Simulation summary

Y₂HfSiO₇ (Cm); DFT-LDA; lattice constant a 6.742 Å; lattice constant b 9.066 Å; lattice constant c 5.123 Å; density 5.356 g/cm³; mean distance to the nearest neighbour 1.840 Å; β of the conventional cell 100.6 °
lead tungsten selenide (PbWSe₄) (I4₁/a); GGA-PBEsol; volume 27.9 Å³/atom
Al₂PAs (F-43m); GFN1-xTB (tight binding); volume 21.4 Å³/atom
InGaNSb (P3m1); RPBE; density of states within about 0.2 eV of the Fermi level 0.191 states/eV per atom
TiC₃O₈ (C2/m); MACE-MPA-0 (machine-learned potential) (remark: without LO-TO splitting); top optical phonon 1071 cm-1
Fe-Pt-Ni compound Fe₂PtNi₉ (P4/mmm), (001) plane strained biaxially by +1%; GGA-PBEsol; net moment 0.95 μB/atom
rock-salt zirconium monophosphide, pressure: 5 GPa; WC; theoretical band gap 0.00 eV
holmium vanadium nickel phosphide (Ho₂V₆Ni₆P₇) (P-6); GGA-PBE; energy of formation -0.84 eV/atom
Ta-W-Al compound TaWAl₄ (Cmmm), in the unit cell of TaWSi₄; RPBE; density of states within about 0.2 eV of the Fermi level 0.879 states/eV per atom
Ni₄Si₃Ge (Pm), +3% axial strain along [100] at fixed cross-section; GGA-PBEsol; energy relative to the unstrained cell 9.459 meV/atom; uniaxial stress, positive in tension 7.947 GPa
Ge₃C₂S₂ (P3); r²SCAN; volume 19.5 Å³/atom
CaZn3O4 (Amm2), -2% biaxial strain in the (010) plane; r²SCAN; mean electron mass 0.27 m_e
MoWS₂Se₂ (P3m1); PBE+D3(BJ); volume 18.5 Å³/atom
GaSc2AlB2N6 (Cm), -1% uniaxial strain along [100]; PET-MAD-S 1.6 (machine-learned potential); volume 10.2 Å³/atom
vanadium zirconium niobium silicide (VZr₂NbSi₄) (Pmm2); GGA-PBEsol; volume 15.9 Å³/atom
PtTe₂ (platinum ditelluride), two-dimensional structure, uniaxial strain of +2.25% parallel to the shortest primitive vector, no Poisson relaxation; GGA-PBE (remark: doubtful); mean electron mass 0.21 m_e